First-principles data

At the DFT (r2SCAN) level, VCe3O6 in #148 shows a free path beyond which half of the heat is carried at 300 K by the Boltzmann equation in r2SCAN of 70.1 nm and a share of the heat-carrying phonons' scattering that is by four-phonon collisions at 300 K by the Boltzmann equation in r2SCAN of 2.7 %.
According to r²SCAN+rVV10, HfMgN2 in #141 has a free path beyond which half of the heat is carried at 300 K by the Boltzmann equation in r2SCAN of 275.5 nm, a mean lattice thermal conductivity with one isotope of each element at 300 K by the Boltzmann equation in r2SCAN of 17.38 W/(m K) and a share of the heat-carrying phonons' scattering that is by four-phonon collisions at 300 K by the Boltzmann equation in r2SCAN of 10.0 %.